Computed values

compound	symmetry	case	functional	remark	result
hexagonal tantalum nitride	P-6m2	substrate-free layer, 1.3 nm thick, parallel to the (0001) plane, 9-atomic-layer slab, Ta termination on both surfaces, ordered Cl overlayer adsorbed on the upper one at a coverage of 6.7 atoms/nm², 300 K, current ∥ [11-20]	PBEsol on rescaled r2SCAN geometries	not checked against measurements; a slightly lower magnetic state may exist; the adsorbed atoms are so close that they probably repel and overlap	ballistic conductance per unit width G/W 4.76 G₀/nm; specific ballistic conductance G_b/A 0.286 ×10¹⁵ S/m²; (G_bal/A)/(G_bal/A)_bulk 6.15; CRTA conductivity divided by the bulk value at identical τ 5.32
orthorhombic titanium disilicide	Fddd	substrate-free layer, 1.24 nm thick, parallel to the (111) plane, a<b<c axis convention, 20 atomic layers, both sides ending in Si with the cut 0.28 Å above the next Si layer, ordered layer of adsorbed H (4.4 atoms/nm²) on the top surface, evaluated at 300 K for current along [10-1]	DFT-r2SCAN	not checked against measurements	G_ball/W (ΔE_F = -0.2 eV) 6.61 G₀/nm; G_ball/W (ΔE_F = -0.1 eV) 5.89 G₀/nm; G_ball/W (ΔE_F = +0.1 eV) 5.31 G₀/nm; G_ball/W (ΔE_F = +0.2 eV) 5.47 G₀/nm
tetragonal Al3Os2	I4/mmm	substrate-free layer, 1.42 nm thick, parallel to the (001) plane, 10 atomic layers thick, terminated on each side by Al 1.26 Å above the next Os plane before relaxation, current in the [110] direction at 300 K	RPBE on rescaled r2SCAN geometries	not checked against measurements	ballistic conductance per unit width G/W 9.24 G₀/nm; specific ballistic conductance G_b/A 0.500 ×10¹⁵ S/m²; (G_bal/A)/(G_bal/A)_bulk 0.896; CRTA conductivity divided by the bulk value at identical τ 1.10
hexagonal tantalum disilicide	P6_222	substrate-free layer, 2.4 nm thick, parallel to the (0001) plane, number of atomic layers: 11, T: 300 K, transport axis: [11-20]	PBEsol + non-self-consistent spin-orbit coupling on rescaled r2SCAN geometries	not checked against measurements	ballistic conductance per unit width G/W 12.5 G₀/nm; specific ballistic conductance G_b/A 0.405 ×10¹⁵ S/m²; (G_bal/A)/(G_bal/A)_bulk 1.09; CRTA conductivity divided by the bulk value at identical τ 0.765